compound, functional, shortest distance to an Rh atom at the transition state of the lowest-barrier hop [Å], "height h at the TS of the most favorable hop, above the top atom of the clean surface [Å]", Bader charge in the transition state (TS) of the easiest hop [e], magnitude of the adatom's Hirshfeld spin moment at the transition state of the lowest-barrier hop [Bohr magnetons]
a single Ta adatom on Rh(111) under 1.5% of biaxial tension, PBEsol, 2.26, 1.65, 1.03, 0.00